beta-trisilicon tetranitride, oxygen at the nitrogen position next to carbon at the silicon position, q = +1, N site (3 × Si, 1.73 Å) by r²SCAN (remark: such values missed their lab check) => N 1s BE(defective) − BE(pristine), initial state only, 2-atom mean for the lower-valued of 2 kinds of site at 1.9 Å from the defect centre 2.00 eV, N 1s BE(defective) − BE(pristine), initial state only, single atom, higher-valued of 2 kinds of site at 1.9 Å from the defect centre 2.21 eV, Si 2p binding-energy shift from the defect-free crystal in the initial-state approximation (average of 2 atoms 2.5 Å from the defect center) 0.52 eV, initial-state ΔBE(N 1s) vs. defect-free crystal (single atom at r = 2.9 Å from defect center) 0.47 eV, Si 2p binding-energy shift from the defect-free crystal in the initial-state approximation (average of 2 atoms 2.9 Å from the defect center) 0.95 eV, N 1s binding-energy shift from the defect-free crystal in the initial-state approximation (average of 2 atoms 3.1 Å from the defect center) 0.44 eV
aluminium nitride, carbon interstitial, q = -2 by r²SCAN (remark: such values missed their lab check) => initial-state ΔBE(N 1s) vs. defect-free crystal (single atom at r = 1.5 Å from defect center) -2.19 eV, initial-state ΔBE(N 1s) vs. defect-free crystal (single atom at r = 2.6 Å from defect center) -1.46 eV, N 1s binding-energy shift from the defect-free crystal in the initial-state approximation (average of 2 atoms 2.8 Å from the defect center) -1.55 eV, N 1s binding-energy shift from the defect-free crystal in the initial-state approximation (average of 2 atoms 3.1 Å from the defect center) -0.95 eV, N 1s binding-energy shift from the defect-free crystal in the initial-state approximation (average of 2 atoms 3.2 Å from the defect center) -0.86 eV